Simulation summary

r2SCAN predicts that Gadox (Gd2O2S) has a field gradient Vzz (Gd) of 1.44 ×10²¹ V/m², a field gradient's asymmetry (Gd) of 0.01, a quadrupole coupling size (Gd) of 44.3 MHz, a highest NQR line (Gd) of 22.1 MHz, a field gradient Vzz (O) of -1.41 ×10²¹ V/m² and a field gradient's asymmetry (O) of 0.01.
r2SCAN predicts that La6Rh4Ag (Cmcm) has a resistivity times mean free path along worst axis of 34.2 ×10⁻¹⁶ Ω m².
HSE06 gives Hg2C2S3I4 (P21/c) a calculated least direct gap of 2.54 eV, a calculated band gap with spin-orbit coupling of 2.36 eV and a calculated least direct gap with spin-orbit coupling of 2.36 eV.
r2SCAN gives RaY2PdO5 (P4/mbm) an electron mass (in the ab plane) of 9.4 m_e and an electron mass (along c) of 1.7 m_e.
r2SCAN predicts that Nowotny–Juza lithium zinc arsenide has a bulk over shear modulus of 1.30, a longitudinal sound speed of 5.10 km/s, a transverse sound speed of 3.14 km/s, a mean sound speed of 3.47 km/s, a Debye temperature of 400 K and a minimum lattice thermal conductivity of 0.95 W/(m K).
r2SCAN gives CaZn2Ga (Amm2) an electrons per atom (filled shells, Zn 3d) of 10, a band centre from the Fermi level (filled shells, Zn 3d) of -7.40 eV, an electrons per atom (filled shells, Ga 4s) of 1.5, a band centre from the Fermi level (filled shells, Ga 4s) of -6.22 eV, an electrons per atom (filled shells, Ga 4p) of 3.2 and a band centre from the Fermi level (filled shells, Ga 4p) of -2.54 eV.
r2SCAN predicts that Fe2Pd4Pt (Immm) has a plasma frequency of 4.49 eV, a rms Fermi velocity of 4.24 ×10⁵ m/s, a resistivity times mean free path of 11.3 ×10⁻¹⁶ Ω m², a lowest plasma frequency of 1.89 eV, a highest plasma frequency of 6.83 eV and a resistivity times mean free path along best axis of 5.05 ×10⁻¹⁶ Ω m².
r2SCAN gives La3Ni2In4 (C2/m) a nearest neighbours (Ni–In) of 2.69 Å, a nearest neighbours (La–Ni) of 3.03 Å and a nearest neighbours (La–In) of 3.15 Å.